Formula; Symmetry; Functional; Result
monoclinic RuBa2OF6; Cc, no. 9; r2SCAN; "fluorine 2p occupation number per atom 5.7; barycentre of the filled part of the F 2p band referenced to the valence band edge E_v -4.23 eV"
Rb2HPO4; P21; r2SCAN; "rubidium 4p occupation number per atom 6.0; barycentre of the filled part of the Rb 4p band referenced to the valence band edge E_v -8.96 eV; hydrogen 1s occupation number per atom 0.4; barycentre of the filled part of the H 1s band referenced to the valence band edge E_v -7.58 eV; phosphorus 3p occupation number per atom 1.1; barycentre of the filled part of the P 3p band referenced to the valence band edge E_v -4.49 eV"
Ba3CaSi2; Ibam; r2SCAN; "barium 5p occupation number per atom 6.0; barycentre of the filled part of the Ba 5p band referenced to the valence band edge E_v -14.14 eV; silicon 3p occupation number per atom 4.4; barycentre of the filled part of the Si 3p band referenced to the valence band edge E_v -1.02 eV"
magnetoplumbite-type lanthanum hexaferrite; -; r2SCAN+U; "oxygen 2p occupation number per atom 5.2; barycentre of the filled part of the O 2p band referenced to the valence band edge E_v -4.41 eV"
monoclinic Ba2SiPo2S2; P21/m, no. 11; r2SCAN+rVV10; "barium 5p occupation number per atom 6.0; barycentre of the filled part of the Ba 5p band referenced to the valence band edge E_v -13.14 eV; silicon 3p occupation number per atom 2.4; polonium 6p occupation number per atom 4.8; barycentre of the filled part of the Po 6p band referenced to the valence band edge E_v -1.65 eV; sulfur 3p occupation number per atom 5.0"
triclinic Ni5P4O16; P-1, no. 2; r2SCAN+U; "nickel 3d occupation number per atom 8.1; barycentre of the filled part of the Ni 3d band referenced to the valence band edge E_v -2.85 eV; phosphorus 3p occupation number per atom 1.0; barycentre of the filled part of the P 3p band referenced to the valence band edge E_v -5.40 eV; oxygen 2p occupation number per atom 5.1; barycentre of the filled part of the O 2p band referenced to the valence band edge E_v -3.35 eV"
orthorhombic Cd2Rb3Cl4F3; Imm2, no. 44; r2SCAN+rVV10; "fluorine 2p occupation number per atom 5.8; barycentre of the filled part of the F 2p band referenced to the valence band edge E_v -1.88 eV"
monoclinic NbEu2Li3N4; C2/c, no. 15; r2SCAN; "europium 5d occupation number per atom 1.1; barycentre of the filled part of the Eu 5d band referenced to the valence band edge E_v -3.79 eV; europium 4f occupation number per atom 6.9; barycentre of the filled part of the Eu 4f band referenced to the valence band edge E_v -0.25 eV; niobium 4d occupation number per atom 3.1; barycentre of the filled part of the Nb 4d band referenced to the valence band edge E_v -4.76 eV"
monoclinic FrAgN2O6; C2/m, no. 12; r2SCAN; "silver 4d occupation number per atom 9.9; barycentre of the filled part of the Ag 4d band referenced to the valence band edge E_v -1.22 eV; nitrogen 2p occupation number per atom 1.8; barycentre of the filled part of the N 2p band referenced to the valence band edge E_v -8.25 eV; oxygen 2p occupation number per atom 4.5; barycentre of the filled part of the O 2p band referenced to the valence band edge E_v -3.74 eV"
HfCuAl; P-6m2; r2SCAN; "hafnium 5d occupation number per atom 3.2; band center ε_5d − E_F of occupied Hf states -2.14 eV; copper 3d occupation number per atom 9.6; band center ε_3d − E_F of occupied Cu states -3.43 eV; aluminum 3p occupation number per atom 2.6; band center ε_3p − E_F of occupied Al states -2.74 eV"
tetragonal Ag2RbPS4; I-42m, no. 121; r2SCAN+rVV10; "rubidium 4p occupation number per atom 6.0; barycentre of the filled part of the Rb 4p band referenced to the valence band edge E_v -10.69 eV; silver 4d occupation number per atom 9.9; barycentre of the filled part of the Ag 4d band referenced to the valence band edge E_v -3.61 eV; phosphorus 3p occupation number per atom 2.8; sulfur 3p occupation number per atom 4.8"
orthorhombic Mo6W3V2Ta; Cmmm, no. 65; r2SCAN; "molybdenum 4d occupation number per atom 5.2; band center ε_4d − E_F of occupied Mo states -2.65 eV"
tetragonal ZnRuFeNb; I-4m2, no. 119; r2SCAN; "zinc 3d occupation number per atom 9.9; band center ε_3d − E_F of occupied Zn states -7.13 eV"
monoclinic GaCuPt4; C2/m, no. 12; r2SCAN; "platinum 5d occupation number per atom 9.0; band center ε_5d − E_F of occupied Pt states -3.30 eV; copper 3d occupation number per atom 9.7; band center ε_3d − E_F of occupied Cu states -2.55 eV; gallium 4s occupation number per atom 1.1; band center ε_4s − E_F of occupied Ga states -8.08 eV"
PrNi2As2; P4/nmm; r2SCAN; "praseodymium 5d occupation number per atom 2.4; nickel 3d occupation number per atom 8.9; band center ε_3d − E_F of occupied Ni states -2.11 eV; arsenic 4s occupation number per atom 1.6; band center ε_4s − E_F of occupied As states -11.84 eV; arsenic 4p occupation number per atom 3.7"
Na2Cu2TeO6; C2/m; r2SCAN+U; "oxygen 2p occupation number per atom 5.1; barycentre of the filled part of the O 2p band referenced to the valence band edge E_v -2.72 eV"
tetragonal AuMnSrP; P4/nmm, no. 129; r2SCAN; "manganese 3d occupation number per atom 5.6; band center ε_3d − E_F of occupied Mn states -3.70 eV; gold 5d occupation number per atom 9.8; band center ε_5d − E_F of occupied Au states -4.63 eV; phosphorus 3p occupation number per atom 4.5; band center ε_3p − E_F of occupied P states -3.92 eV"
Zr4ZnC2S; P-6m2; r2SCAN; "sulfur 3p occupation number per atom 4.6; band center ε_3p − E_F of occupied S states -5.00 eV"
monoclinic CsAsS; C2/m, no. 12; r2SCAN+rVV10; "cesium 5p occupation number per atom 6.0; barycentre of the filled part of the Cs 5p band referenced to the valence band edge E_v -8.67 eV; arsenic 4s occupation number per atom 1.7; barycentre of the filled part of the As 4s band referenced to the valence band edge E_v -10.74 eV; arsenic 4p occupation number per atom 3.2; sulfur 3p occupation number per atom 4.9"
monoclinic RuKRbO4; P21/m, no. 11; r2SCAN; "rubidium 4p occupation number per atom 6.0; barycentre of the filled part of the Rb 4p band referenced to the valence band edge E_v -10.51 eV; potassium 3p occupation number per atom 6.0; barycentre of the filled part of the K 3p band referenced to the valence band edge E_v -13.23 eV; ruthenium 4d occupation number per atom 5.4; barycentre of the filled part of the Ru 4d band referenced to the valence band edge E_v -5.71 eV"
monoclinic Ag3ClF5; C2/m, no. 12; r2SCAN; "silver 4d occupation number per atom 9.4; band center ε_4d − E_F of occupied Ag states -2.83 eV; chlorine 3p occupation number per atom 5.4; band center ε_3p − E_F of occupied Cl states -3.19 eV; fluorine 2p occupation number per atom 5.6; band center ε_2p − E_F of occupied F states -3.55 eV"
CsCuAm2Se4; Cmcm; r2SCAN+rVV10; "cesium 5p occupation number per atom 6.0; band center ε_5p − E_F of occupied Cs states -8.32 eV; copper 3d occupation number per atom 9.7; band center ε_3d − E_F of occupied Cu states -2.29 eV; americium 6d occupation number per atom 1.9; americium 5f occupation number per atom 6.5"
orthorhombic GaPt3La2; Fmmm, no. 69; r2SCAN; "lanthanum 5d occupation number per atom 2.0; band center ε_5d − E_F of occupied La states -2.89 eV; lanthanum 4f occupation number per atom 0.2; band center ε_4f − E_F of occupied La states -2.26 eV; platinum 5d occupation number per atom 9.0; band center ε_5d − E_F of occupied Pt states -3.28 eV"
Sc4Ni7Ge6; Im-3m; r2SCAN; "scandium 3d occupation number per atom 2.0; band center ε_3d − E_F of occupied Sc states -2.66 eV; nickel 3d occupation number per atom 8.9; band center ε_3d − E_F of occupied Ni states -2.42 eV; germanium 4s occupation number per atom 1.5; band center ε_4s − E_F of occupied Ge states -9.36 eV"
tetragonal ZnPt3Sr2As4; P-4m2, no. 115; r2SCAN; "arsenic 4p occupation number per atom 3.9; band center ε_4p − E_F of occupied As states -4.07 eV"
La2YCu2; P4/mbm; r2SCAN; "copper 3d occupation number per atom 9.7; band center ε_3d − E_F of occupied Cu states -3.23 eV"
orthorhombic Ba4Sb2SiSe11; Cmc21, no. 36; r2SCAN+rVV10; "selenium 4p occupation number per atom 4.8; barycentre of the filled part of the Se 4p band referenced to the valence band edge E_v -2.48 eV"
LaRuIn; C2/m; r2SCAN; "indium 5s occupation number per atom 1.1; band center ε_5s − E_F of occupied In states -5.85 eV; indium 5p occupation number per atom 1.9; band center ε_5p − E_F of occupied In states -2.50 eV"
monoclinic Pd3NiTi2HfAs4; Pm, no. 6; r2SCAN; "palladium 4d occupation number per atom 9.2; band center ε_4d − E_F of occupied Pd states -3.79 eV; arsenic 4s occupation number per atom 1.6; band center ε_4s − E_F of occupied As states -12.18 eV; arsenic 4p occupation number per atom 3.8; band center ε_4p − E_F of occupied As states -4.30 eV"
orthorhombic Ga3NbTi2; Cmmm, no. 65; r2SCAN; "gallium 4p occupation number per atom 2.3; band center ε_4p − E_F of occupied Ga states -3.43 eV"
orthorhombic IrSc2Y; Cmcm, no. 63; r2SCAN; "yttrium 4d occupation number per atom 2.1; band center ε_4d − E_F of occupied Y states -1.70 eV; scandium 3d occupation number per atom 1.8; band center ε_3d − E_F of occupied Sc states -1.79 eV; iridium 5d occupation number per atom 8.1; band center ε_5d − E_F of occupied Ir states -3.03 eV"
Sc6AlSn2; P-62m; r2SCAN; "scandium 3d occupation number per atom 1.8; band center ε_3d − E_F of occupied Sc states -1.29 eV; aluminum 3p occupation number per atom 2.9; band center ε_3p − E_F of occupied Al states -1.68 eV; tin 5s occupation number per atom 1.4; band center ε_5s − E_F of occupied Sn states -7.64 eV"